{"compound": "ZnGaAlSeTe3", "space_group": "P1", "method": "HSE12", "lowest optical phonon at the zone centre (negative if imaginary) [cm⁻¹]": 65.27}